DFT results

Sn₂PbSSeTe in I4mm by DFT-r2SCAN (remark: without LO-TO splitting) → highest zone-center phonon frequency 195 cm⁻¹
V₃W₅ in Im3̄m by DFT-PBEsol (remark: without LO-TO splitting) → highest zone-center phonon frequency 301 cm⁻¹
Mg₂LaTaO₆ in C2/m by MACE-MPA-0 (machine-learned potential) (remark: without LO-TO splitting) → highest zone-center phonon frequency 767 cm⁻¹
Sc₃Ga in Pm3̄m by DFT-HSE06 (remark: without LO-TO splitting) → highest zone-center phonon frequency 266 cm⁻¹